r2SCAN+rVV10 run on tetragonal Ac1 Fe2 P2 in I4/mmm, tetragonal finished: density = 7.52 g/cm³, energy above competing phases = 22 meV/atom, cohesive energy = 5.04 eV/atom, states at Fermi level = 0.46 per eV per atom
r2SCAN+rVV10 run on trigonal Cu1 P2 Sc1 Se6 in P-31c, trigonal finished: calculated band gap = 0.91 eV